First-principles data

According to HSE06 (relaxed in HSE06) + transition-state theory with r²SCAN prefactors, H_i in low-density a-InGaZnO4 (ρ = 5.53 g/cm³) (168-atom sample no. 5) (remark: a learned potential made the glass; the activation energy is too high, to judge by measurements) has an activation energy of diffusion for the defect in the +1 charge state, 100–400 °C of 1.46 eV and a common logarithm of the pre-exponential diffusion constant D₀ in cm² s⁻¹, charge state +1, 100 to 400 °C of -1.7. According to PBEsol ΔSCF on r²SCAN+rVV10 geometries, an S atom (bonded to 2 O, and to Co of the surface) of intact adsorbed SO2 on CoSi2(111) without adsorbates, its outer trilayer consisting of one Co plane between two Si planes (coverage 0.91 per nm²) (remark: its lab check passed, but had no case like this) has a S 2p3/2 core-electron binding energy (CEBE) from EF on a scale anchored to one measured line of 164.89 eV. According to PBEsol, polar orthorhombic (Pca21) HfO2 with Al on 12.5% of the cation sites and Nb on 12.5% of the cation sites (stress-free, one quasi-random Hf24Al4Nb4O64 cell, uniform polarization reversal with the polar and spacer layers swapping roles) (remark: not checked against measurements) has a ferroelectric switching barrier of 22.6 meV per formula unit, an energy offset of the reversed-polarization state from the starting state, without dopant migration of 8.9 meV per formula unit and a spontaneous polarization Ps (half the switched charge along c) of 38.2 μC cm⁻². According to transition-state theory on ωB97M-V//r²SCAN+rVV10, the etch step SOCl2(g) → Cl (on 1 Hf) + SOCl (on 1 Hf and 1 O) (SOCl2 breaking its S-Cl bond) on clean a-HfO2 (1.19 nm² cell) (remark: not checked against measurements; one patch of a glass that a learned potential made) has a log10 k (k in s⁻¹) at 25 °C, starting from the adsorbed state of 4.4, a log10 k (k in s⁻¹) at 250 °C, starting from the adsorbed state of 7.7 and a log10 k (k in s⁻¹) at 600 °C, starting from the adsorbed state of 9.4. At the r²SCAN + Landauer transport level, substitutional Ag on the Al site at the Σ5(310)[001] symmetric tilt grain boundary of CsCl-type NiAl (1.29 solute atoms per nm²) (remark: this method missed its lab check on pure metals' clean boundaries; may not be converged) shows a change in specific resistance relative to the clean grain boundary of 0.004 fΩ m², a specific resistance of 0.579 fΩ m², a mean probability of electron backscattering at the interface of 36.7 % and a Landauer conductance divided by cross-sectional area of 0.6339 ×10¹⁵ S/m². According to rev-vdW-DF2//r²SCAN+rVV10, the etch step (*Si)SiCl3 + Cl(g) → *Si• + SiCl4(g) (Cl• breaking the last Si-Si back bond; once the site has reacted with 2 Cl2; Ge in place of one of the site's Si neighbours) on Si(100)-(2×1), with one Cl on each dimer atom (1.18 nm² cell) (remark: r2SCAN+rVV10 missed its lab check on barriers; a lower path may exist; includes the strain of a crowded layer; semilocal DFT tends to lower or remove radicals' barriers; without the halogen atom's spin-orbit coupling) has a transition state energy with respect to the separated reactants of -0.11 eV. At the r²SCAN+rVV10 level, a free-standing (010) slab of monoclinic (P21/c) ZrO2 with 6 cation layers (with 1 × (O replaced by 2 Cl) on each face per 27 Å² cell) (remark: not checked against measurements) shows a ⟨d_bond⟩ in cation layer 1 from the surface (both faces averaged) of 2.211 Å, a ⟨d_bond⟩ in cation layer 2 from the surface (both faces averaged) of 2.141 Å and a ⟨d_bond⟩ in cation layer 3 from the surface (both faces averaged) of 2.142 Å. According to LAK on r²SCAN geometries, an O atom (bonded to 4 In; 3.21 Å from the defect) at an O vacancy (charge 0; the missing O was bonded to 4 In; nearest metals In at 1.9 Å, In at 2.1 Å, In at 2.2 Å, In at 2.6 Å and In at 3.6 Å) in non-crystalline In-Ga oxide of metal composition In:Ga = 2:1 (remark: such values missed their lab check; a learned potential made the glass; it may ionize in a larger cell; the sign means little, as η is near 1) has a ¹⁷O quadrupolar coupling constant C_Q of 1.64 MHz. At the ωB97X-D3(BJ) level, gaseous Si(vinyl)4⁺ (doublet, rearranged, cation of: tetravinylsilane) shows a ZPVE of 4.727 eV. According to transition-state theory on rev-vdW-DF2//r²SCAN+rVV10, the reaction [C2H3O2]* + Hf(NMe2)4 → NMe2* + [C2H3O2]Hf(NMe2)3* (Hf(NMe2)4 = tetrakis(dimethylamido)hafnium) at a full inhibitor layer of acetic acid (bound by AcOH → C2H3O2* + ½ H2; 5.6 per nm²) on clean (100) surface of TiN (1.78 nm² cell, gas at 10 Pa) (remark: not checked against measurements; from a constrained structure, not a true saddle; its electronic state is in doubt; with estimated vibrations) has a log10 of the forward rate constant from the adsorbed state (s⁻¹) at 250 °C of -25.6. At the rev-vdW-DF2//r²SCAN+rVV10 level, the reaction 1/2 H2(g) → H(surface) on initially bare Ni(110), after adsorbing 5.9 H per nm² (0.68 nm² cell) (remark: r2SCAN+rVV10 missed its lab check; its electronic state is in doubt) shows a ΔEr averaged over coverage from 0 to this value of -0.44 eV and a ΔEr averaged over the coverage interval starting at 2.9 nm⁻² and ending at this coverage of -0.47 eV. At the r²SCAN + Boltzmann transport with a constant relaxation time level, Li7 Sn2 (Cmmm, orthorhombic) (r2SCAN structure, axes c < a < b) (remark: this method missed its lab check on Hall coefficients for a constant mean free path; a component's sign depends on the scattering that is assumed; so anisotropic that a polycrystal's value can lie far from the mean) shows an initial slope dρ_H/dB of the ordinary Hall resistivity for B ∥ a at 295 K (negative if electron-like) of -5.31 ×10⁻¹⁰ m³/C, a 295 K ordinary Hall coeff. (low field, B along b, − for electrons, + for holes) of 0.095 ×10⁻¹⁰ m³/C, a low-field ordinary RH (295 K, H ∥ c) of -19.4 ×10⁻¹⁰ m³/C and an ordinary Hall effect (OHE) coefficient averaged over orientations at 295 K (weak field, negative for electrons) of -8.21 ×10⁻¹⁰ m³/C. According to ωB97M-V//ωB97X-D3(BJ), dissociative electron attachment to gas-phase IrClBr3 yielding Cl⁻ and IrBr3 (remark: not checked against measurements; a ground state's spin is unsure) has a 0 K thermochemical threshold energy of -1.37 eV. At the rev-vdW-DF2 level, AlF2* on Mo(321) (remark: this method missed its lab check) shows a formation energy relative to Al(s), HF(g) and H2(g) of -4.62 eV. According to RPBE on r²SCAN+rVV10 geometries, an isolated Sc atom on free-standing Stone-Wales-defected graphene (remark: not checked against measurements) has a penetration barrier through the sheet from the landing site of 4.48 eV. According to scalar-relativistic PBE0, the isolated neutral Fe–Xe diatomic system (lowest electronic state found, relative to the separate atoms) (remark: not checked against measurements) has an E_int at R = 2.2 Å of 1.680 eV, an E_int at R = 2.4 Å of 0.930 eV, an E_int at R = 2.6 Å of 0.582 eV, an E_int at R = 2.8 Å of 0.390 eV, an E_int at R = 3 Å of 0.261 eV and an E_int at R = 3.25 Å of 0.147 eV.